## tetragonal Na$_3$MoO$_4$ (sodium molybdenum oxide) in I-42m, No. 121
PBEsol results
computed E$_g$: 0.2 eV